Calculated properties

formula; symmetry; method; width of the photon-energy range with hyperbolic dispersion [eV]; average interband dielectric loss factor ε″ over the 800–2500 nm band
Au1 Cd1 Eu1; No. 62; r²SCAN; 0.00; 42
Ag8 Sc1 Zn2; No. 12; r²SCAN; 0.00; 52
Ag1 Ir2 La4; No. 166; r2SCAN+rVV10; 0.00; 36
Ca1 Cu4 Ga1; No. 187; r²SCAN; 0.00; 32
CeSi5; Immm; r²SCAN; 0.00; 51
La2Mg16Al; R3m; r²SCAN; 0.00; 63
Al1 Mn3; No. 47; r²SCAN; 0.00; 38
Au1 Ga2 Sc1; No. 123; r²SCAN; 0.00; 31